r²SCAN run on amorphous Ga-Zn oxide (Ga:Zn = 2:1), Ga atom (bonded to 4 O; 2.88 Å from the defect) at interstitial H (charge -1; as H on metal; nearest metals Ga at 1.6 Å, Ga at 2.5 Å, Ga at 2.9 Å, Ga at 3.0 Å and Ga at 3.2 Å) (remark: not checked against measurements; a learned potential made the glass; usually not the lowest form at this charge; without the cell's charged background, about 0.2 eV higher per unit of positive charge; with the core hole its sign may differ) finished: initial-state Ga 1s binding-energy shift (relative to its element's mean in the defect-free film) = 0.24 eV, initial-state Ga 1s binding-energy shift (relative to the same atom without the defect) = -0.25 eV
r²SCAN run on amorphous In-Ga-Zn oxide (In:Ga:Zn = 2:3:1), Ga atom (neighbours O at 1.78, 1.81 and 1.90 Å; H at 1.67 Å; nearest metal Ga at 3.09 Å; 1.67 Å from the defect) at an O vacancy holding one H (charge +1; as H on metal; the missing O was bonded to 2 In and 1 Ga; nearest metals Ga at 1.9 Å, In at 1.9 Å, In at 2.5 Å, Ga at 2.9 Å and Zn at 3.0 Å) (remark: not checked against measurements; a learned potential made the glass; without the cell's charged background, about 0.2 eV higher per unit of positive charge; with the core hole its sign may differ) finished: initial-state Ga 1s binding-energy shift (relative to its element's mean in the defect-free film) = 0.71 eV, initial-state Ga 1s binding-energy shift (relative to the same atom without the defect) = 0.84 eV
r²SCAN run on amorphous gallium zinc oxide with an atomic Ga:Zn ratio of 1:1, Ga atom (bonded to 4 O; 2.71 Å from the defect) at interstitial H (charge +1; as a hydroxyl; nearest metals Ga at 2.4 Å, Zn at 2.4 Å, Ga at 2.7 Å, Ga at 2.7 Å and Zn at 2.9 Å) (remark: not checked against measurements; a learned potential made the glass; includes a lasting rearrangement of the glass; without the cell's charged background, about 0.2 eV higher per unit of positive charge; with the core hole its sign may differ) finished: initial-state Ga 1s binding-energy shift (relative to its element's mean in the defect-free film) = 0.05 eV, initial-state Ga 1s binding-energy shift (relative to the same atom without the defect) = 0.12 eV
r²SCAN run on amorphous In-Ga oxide (In:Ga = 1:5), Ga atom (bonded to 5 O; 2.48 Å from the defect) at an O vacancy (charge +2; the missing O was bonded to 3 Ga; nearest metals Ga at 1.8 Å, Ga at 2.0 Å, Ga at 2.3 Å, Ga at 2.5 Å and Ga at 3.2 Å) (remark: not checked against measurements; a learned potential made the glass; includes a lasting rearrangement of the glass; without the cell's charged background, about 0.2 eV higher per unit of positive charge; with the core hole its sign may differ) finished: initial-state Ga 1s binding-energy shift (relative to its element's mean in the defect-free film) = -0.32 eV, initial-state Ga 1s binding-energy shift (relative to the same atom without the defect) = -0.30 eV